First-principles data

Si (silicon) (Fd-3m), Be substituting for Si at the Lomer dislocation, Burgers vector 1/2⟨110⟩, line along ⟨110⟩, glide plane (001), core structure: 5/7 ring, one defect per 15.4 Å of line by HSE06 on r2SCAN geometries (remark: the same calculation in r2SCAN missed its lab check; the crystal between the cell's cores is strongly sheared) → dislocation binding energy for a Fermi level 0.23 eV above the valence band maximum, positive if attractive 1.07 eV, dislocation binding energy for a Fermi level 0.93 eV above the valence band maximum, positive if attractive 0.64 eV
ZnO (zinc oxide) (P6₃mc), Cu_i at the threading screw dislocation (b = c), b = [0001], line direction [0001], lowest-energy core found, one defect every 10.4 Å along the line by r2SCAN (remark: this method missed its lab check in Si) → binding energy to the dislocation in charge state +1 (positive = attractive) 2.66 eV
α-cristobalite SiO₂(101) with 4.9 NH₂ per 100 Å², etch step (*O)2SiF2 + HF(g) + H2O(g) → (*O)SiF3 + *OH + H2O(g) (HF breaking the Si-O back bond, with H2O as the proton's relay; once the site has reacted with 1 HF), 1.63 nm² supercell by RPBE//r2SCAN+rVV10 (remark: not checked against measurements; a better way to the gas may need less; the surface is metastable, as it has a lower form) → E_des of the gaseous product 0.20 eV
oxygen vacancy in 4:1:1 amorphous In-Ga-Sn oxide (In:Ga:Sn cation ratio), mean across sites, EF at CBM, reservoir ½O₂ by HSE06 (remark: a learned potential made the glass; not checked against measurements; some of its traps are shallow in r2SCAN, and may ionise in a larger cell) → E_form, charge state 0 3.36 eV
adsorbate-free Rh(111), band of the symmetric Rh-O stretch of O bonded to three Rh (2 modes per cell) at the reacting site after the step O2 → O* + O* (O2 dissociates at its O-O bond), 1.0 nm² supercell by PBEsol (remark: not checked against measurements; the product may have lower forms) → infrared intensity per cell for polarization perpendicular to the surface 9.2 km/mol
CH2OH adsorbed on Ru(0001) precovered with 5.9 Cl per nm², 1.02 nm² cell by rev-vdW-DF2 (remark: this method missed its lab check on clean surfaces) → reaction energy to form it from the gases CH₄, H₂O and H₂ 0.93 eV, shift in adsorption energy vs. the clean surface (positive if weaker) 0.15 eV
diamond-cubic germanium (Fd-3m), B_Ge-N_Ge complex, spin magnetic moments of 0 and 1 μB in charge states 0 and -1, respectively by HISS (remark: the pair isn't bound at some charges) → offset ΔQ of the potential energy curve minima for charge states 0 and -1 1.28 amu^½ Å, largest atomic displacement between the 0 and -1 charge states 0.10 Å
Cs/1H-MoSe₂ free-standing monolayer with a four-Se vacancy cluster made of two adjacent empty columns (one Cs atom) by r2SCAN+rVV10 (remark: this method missed its lab check) → E_sheet + E_free atom − E_sheet+atom at the most stable site 3.31 eV, transition-state energy for penetration relative to the free atom -0.39 eV, energy at the most stable site relative to bulk Cs -2.53 eV, energy change on moving one Cs atom from the bulk to the transition state for crossing the sheet 0.39 eV, energy at the most stable site relative to an adatom on the pristine sheet -1.48 eV, transition-state energy for passing through the sheet, relative to an adatom on the pristine sheet 1.44 eV
ordered In₀.₁₂₅Al₀.₈₇₅N (Cm), Pt_Al center, ordered-alloy cell, site 2a, N coordination number 4, mean interatomic distance to these N atoms 1.91 Å by DD-RSH-CAM (remark: spin-orbit coupling matters here, and is left out; less sure for a partly filled d or f shell) → double acceptor level (-1/-2) above Ev 3.76 eV, double acceptor level (-1/-2) below Ec 1.45 eV, triple acceptor level (-2/-3) above Ev 4.61 eV, triple acceptor level (-2/-3) below Ec 0.61 eV
gas-phase dissociative ionization e⁻ + AlMe2(SMe) → AlMe2 + SMe⁺ (rearranged) + 2 e⁻ by PBE0-D3(BJ)//ωB97X-D3(BJ) (remark: not checked against measurements) → thermodynamic threshold (T = 0 K) 11.81 eV
hydroxylated α-Al2O3(1-102), with 4.1 terminal OH and 4.1 bridging OH per nm², band of the antisymmetric deformation of CH3 bonded to Si (6 modes per cell) at the reacting site after the step O-H* + SiMe3(NMe2) → O-SiMe3* + HNMe2, 1.2 nm² cell by PBEsol (remark: not checked against measurements; the product may have lower forms) → infrared intensity per cell for polarization perpendicular to the surface 7.4 km/mol
formation of RhH(CH₂CHCH₂)F(CO) from Rh(CH₂CHCH₂)(CO) and HF by gas-phase oxidative addition by PBE0-D3(BJ)//ωB97X-D3(BJ) (remark: the same calculation in ωB97M-V missed its lab check on transition metals' reaction enthalpies) → ΔrH(298 K) -9.8 kJ mol⁻¹
aqueous-phase F⁻ + SiF₃-SiF₃ step cleaving the Si-Si bond (cluster representation of silicon), plus 3 explicit H2O, etchant conc. 1 M, proceeding associatively by ωB97M-V/SMD//B3LYP-D4 (remark: this method missed its lab check) → electronic energy of the fourth saddle point (hydrogen transfer) measured from the separated-reactant limit -120.3 kJ mol⁻¹, electronic energy of the fourth intermediate relative to the separated reactants (with the bond broken and a new group on the center) -128.6 kJ/mol, electronic energy of the fifth transition state relative to the separated reactants (Si-O forms and 2 H transfers) -119.2 kJ/mol, ΔE_elec of the product complex vs. separated reactants -245.2 kJ mol⁻¹
reaction Al(CH3)3* → Al(CH3)2* + CH3* on Al-terminated γ-TiAl(110) precovered with 6.6 I per nm², 1.37 nm² surface supercell by RPBE//rev-vdW-DF2 (remark: the saddle has no imaginary mode on a rigid slab; the surface itself rearranges; the layer rearranges into a higher form than its reference, and a lower one may exist; may include a further rebuilding of the surface; getting through the layer probably has a higher barrier; it binds differently on the clean surface) → change in transition-state energy from the clean surface, with both energies relative to the gas 3.32 eV
bixbyite indium oxide, Ba_In center, indium site of S₆ point symmetry, charge q = -1, scattering from mobile carriers omitted by r2SCAN + T-matrix and Boltzmann transport (remark: this method missed its lab check on dopants that give free carriers; the defect's scattering is probably a little low) → defect concentration for a 10% reduction in lattice thermal conductivity at 300 K 2.5e+19 per cm³, defect concentration for a 50% reduction in lattice thermal conductivity at 300 K 5.1e+20 per cm³
1T-ZrS₂ monolayer, free-standing, with one top-side S point vacancy and one Zr atom by rev-vdW-DF2 on r2SCAN+rVV10 geometries (remark: not checked against measurements; a trap on the path costs more to leave) → permeation barrier through the sheet from the upper side, relative to the adsorption site where the atom lands 1.08 eV, out-of-plane diffusion barrier across the sheet from the bottom side, from the landing site 1.77 eV
HfO₂ with the monoclinic P21/c structure and 6.25% cationic substitution by Sn, epitaxially strained to the (001) plane of the polar phase at 0% biaxial strain, in its own lowest-energy orientation, single Hf₃₀Sn₂O₆₄ SQS by r2SCAN (remark: not checked against measurements) → shortest lattice parameter of the pseudocubic cell 5.027 Å, intermediate edge length of the pseudocubic cell 5.255 Å, longest pseudocubic lattice constant 5.275 Å
reaction 2 Ni(CH2CHCH2)Cp(g) + 6 Al(CH3)2Cl(g) → Ni2Al3(s) + 3 Al(CH3)Cl2(g) + 7 C2H2(g) + 11 CH3(g) by ωB97M-V with measured sublimation enthalpies and rev-vdW-DF2's formation energy of the solid (remark: this method missed its lab check) → reaction enthalpy ΔH at T = 298 K 27.34 eV
Sb/Ag(100), single adatom at a close-packed step by RPBE (remark: not checked against measurements) → adsorption energy of the adatom attached to the step from the lower terrace, free-atom reference (negative = bound) -2.611 eV
hydrolysis of the Si–O bond in the SiO₂ cluster model Si(OH)₂F-OSiH₃ by H2O in aqueous solution, 4 additional explicit water molecules, pure water, associative mechanism by ωB97M-V/SMD//B3LYP-D4 (remark: this method missed its lab check) → electronic energy change from the isolated reactants to intermediate 3 (adduct) -14.2 kJ mol⁻¹, TS4 electronic energy relative to infinitely separated reactants (Si-O bond scission) -15.8 kJ mol⁻¹, ΔE_elec of the product complex vs. separated reactants -37.6 kJ mol⁻¹
a-In–Ga–Zn–O with cation ratio In:Ga:Zn = 1:4:1, O atom (of those within 4 Å) whose 1s level changes most at an O vacancy holding two H (charge 0) by HSE06 on r2SCAN geometries (remark: such values missed their lab check; a learned potential made the glass; some sites include a lasting rearrangement of the glass) → ¹⁷O NMR quadrupolar coupling magnitude abs(C_Q), averaged over 8 sites 3.56 MHz, smallest magnitude of C_Q = e²qQ/h for ¹⁷O among 8 sites 1.20 MHz, highest absolute value of C_Q(¹⁷O) across 8 sites 6.54 MHz, 1σ scatter of absolute ¹⁷O C_Q values over 8 sites 1.65 MHz
perovskite SrTiO₃ with 6 Sr replaced by Ba and 6 Ti by Zr in a supercell of 8 formula units, one SQS supercell relaxed to zero stress, Cm symmetry by r2SCAN+rVV10 (remark: not checked against measurements) → mean Sr–X distance (X = bonded atom) 2.818 Å, shortest nearest-neighbour bond length at Sr sites 2.630 Å, effective number of nearest neighbors around Sr 10.6, maximum strontium offset with respect to its site in the ideal structure 0.14 Å, mean Ba–X distance (X = bonded atom) 2.894 Å, shortest nearest-neighbour bond length at Ba sites 2.694 Å
Ir(211) precovered with 5.5 H/nm² and bearing adsorbed Ir(C₂H₄)₂(acac), 1.82 nm² cell, acac: acetylacetonate by optB88-vdW//rev-vdW-DF2 (remark: the same calculation in rev-vdW-DF2 missed its lab check on clean surfaces; it may split as it lands) → shift in adsorption energy vs. the clean surface (positive if weaker) 1.11 eV
gas-phase dissociation Mg(SiMe3)Cl → Mg(SiMe3) + Cl by B2GP-PLYP-D3(BJ)//ωB97X-D3(BJ) (remark: not checked against measurements) → bond cleavage energy at 0 K 4.82 eV
gas-phase reaction Al(SiH3)Cl2 → AlCl2 + SiH3 by a collision-limit estimate on r2SCAN-D4//PBE0-D3(BJ) (remark: not checked against measurements) → log10(k∞,max/s⁻¹) at 200 °C -12.1, log10(k∞,max/s⁻¹) at 300 °C -6.9, log10(k∞,max/s⁻¹) at 400 °C -3.3
entrance-channel complex of the gas-phase Ti(OH)₂Br₂ + H₂O → Ti(OH)₃Br + HBr protolysis, singlet state by PBE0-D3(BJ)//ωB97X-D3(BJ) (remark: not checked against measurements) → enthalpy minus the summed enthalpies of the isolated reactants, all at 298 K -38.4 kJ mol⁻¹
surface-fluorinated monoclinic HfO₂(-111) (F coverage: 18.3 atoms/nm²), reaction Hf* + 4 F* + HNMe2(g) → Hf vacancy + HfF3(NMe2)(g) + HF(g) at a top Hf atom (originally bonded to 6 F; already out on the surface, 6.3 Å from its lattice site), with surface reconstruction, 1.31 nm² surface cell by HSE06-D3(BJ)//r2SCAN+rVV10 (remark: r2SCAN+rVV10 missed its lab check on which materials etch; the surface has many rebuilt forms, and lower ones may exist; the surface is metastable, as it has a lower form) → energy of the overall reaction per atom removed 3.50 eV
the gas-phase protolysis Ti(CH3)2Cp2 + HI → Ti(CH3)2CpI + CpH by r2SCAN-D4//ωB97X-D3(BJ) (remark: the same calculation in ωB97M-V missed its lab check on transition metals' reaction enthalpies) → ΔrH(298 K) -18.7 kJ mol⁻¹
SiO₂ layer on the 4H-SiC(11-20) surface, Si atom (bonded to 3 O at 1.58 to 1.68 Å and 1 Si at 2.33 Å; 1.4 Å from the defect's centre; 1.6 Å into the amorphous SiO2 from the interface) at an O vacancy (charge 0; 2.0 Å into the amorphous SiO2 from the interface) in a stack by PBEsol ΔSCF on HSE06 geometries (remark: atoms' shifts narrowly missed their lab check; one small model of the interface; the frozen core made Si's shifts 12% too large in test molecules) → Si 2p BE shift vs. the same atom without the defect -0.78 eV, initial-state component of the Si 2p CLS vs. the same atom in the defect-free cell -0.29 eV, final-state relaxation contribution to the Si 2p BE shift vs. the same atom with no defect -0.49 eV
ligand redistribution SiH₂ClCH₃(g) + AlH₃(g) → SiH₃Cl(g) + AlH₂(CH₃)(g) by ωB97X-D3(BJ) → Si-H distance (new bond, first product) 1.48 Å, Si-H Mayer BO (bond formed, product 1) 0.95, partial atomic charge (Hirshfeld) on Si in product 1 0.34 e, Al-C distance (new bond, second product) 1.95 Å, Mayer's bond order for the new aluminum-carbon bond in the second-listed product 1.07, Hirshfeld partial charge q(Al) in the second product 0.52 e
ZrN (zirconium nitride) (Fm-3m), In_N center, chemical-potential range limited by precipitation of the pure elements or by vacancies forming spontaneously, without other compounds as competing phases by r2SCAN (remark: not checked against measurements) → solution energy of In under Zr-rich conditions, relative to bulk In 6.98 eV, solution energy of In under N-rich conditions, relative to bulk In 9.19 eV
formation of [Fe(C₅H₁₁NO₂S)(OH)(H₂O)₄]²⁺ from [Fe(H₂O)₆]³⁺ and C₅H₁₀NO₂S⁻ in aqueous solution with release of H₂O, ligand, in any protonation state: L-methioninate by ωB97M-V/C-PCM//B3LYP-D4 with no outer waters (remark: the same calculation in ωB97M-V/SMD missed its lab check) → common logarithm of the equilibrium binding constant at 25 °C 35.5